Calculated properties

When ScNbRuFe (F-43m) is calculated with HSE06, the c44 is 96.10 GPa, the polycrystalline Poisson's ratio ν (Hill average) is 0.257, the longitudinal sound velocity v_l (polycrystalline) is 6.558 km/s, the transverse sound velocity v_t of the polycrystalline aggregate is 3.751 km/s and the elastic Debye temperature θ_D is 501.8 K. We ran PBEsol on Zr4Ga2CN (P-3m1, no. 164) and found that its c44 is 104.3 GPa, its polycrystalline Poisson's ratio ν (Hill average) is 0.231, its longitudinal sound velocity v_l (polycrystalline) is 6.328 km/s, its transverse sound velocity v_t of the polycrystalline aggregate is 3.744 km/s and its elastic Debye temperature θ_D is 488.2 K.